Calculated properties

Meep, on r2SCAN+U with the gap of HSE06 gives AgCr3O8 (C2/m) a wire-grid polarizer extinction ratio at 248 nm of 32.8 dB and a pass-axis transmittance of the wire grid at 248 nm of 45 %.